DFT results

## unsupported 2-cation-layer Hf0.5Zr0.5O2 (001) slab cleaved from the tetragonal P42/nmc phase, indexed on a 3.6 × 3.6 × 5.2 Å cell, Hf and Zr in alternate planes, bare, held to its symmetry
r²SCAN+rVV10 results
remark: the same calculation in HSE06 missed its lab check; keeps its phase only while its symmetry is held; the k-mesh can miss a band edge
E_vac − E_VBM(bulk) averaged over both surfaces: 7.48 eV